Computed values

formula & system & method & remark & E$_{t}$ − E$_{v}$ (+2/+1), a-InGaZn$_{4}$O$_{7}$ [eV] \\
\hline
interstitial Ga near the interface of amorphous Al2O3 on amorphous InGaZn4O7 & 0.2 Å into the amorphous Al2O3 from interface 1, bonded to 4 O at charge +3, bonded to 3 O + 2 Zn at charge +1 & TASK & one site in one model; a metastable level in HSE06; not converged with the cell's size; the same calculation in HSE06 missed its lab check & 1.26 \\